Calculated properties

zircon-type ZrSiO₄, gallium at the zirconium position (Ga_Zr) by r²SCAN with HSE06 band edges (remark: the carriers may be the host's own; a charge may not be stable; the host's gap may be too narrow; the carriers probably lie mostly on the host's atoms; this method missed its lab check) => (1-/2-) charge transition level above the VBM 6.15 eV, (1-/2-) charge transition level below the CBM 0.30 eV
Mg/Zr co-substituted wurtzite-type AlN with cation fractions x_Mg = 25% and x_Zr = 25% and the dopants segregated into completely filled [0001] columns, fully relaxed Al₂₄Mg₁₂Zr₁₂N₄₈ supercell by r²SCAN+rVV10 (remark: this method missed its lab check) => squared thickness-mode coupling factor k_t² 20.3 %
one N atom on free-standing monolayer h-BN with a single B vacancy, at the transition state for passing through by r²SCAN+rVV10 (remark: changing places with one of the sheet's atoms may be far easier) => frozen-sheet ν̃_harm of the highest guest mode 1065 cm⁻¹, 2nd highest harmonic vibrational frequency of the guest (sheet fixed) 1065 cm⁻¹, harmonic wavenumber of the guest with the sheet held still (3rd highest mode, negative if imaginary) -526 cm-1
rutile TiO₂, gadolinium at the titanium position (Gd_Ti) by DD-RSH-CAM (remark: this method missed its lab check; 4f levels left out) => (1+/1-) charge transition level above the VBM 1.06 eV, (1+/1-) charge transition level below the CBM 3.01 eV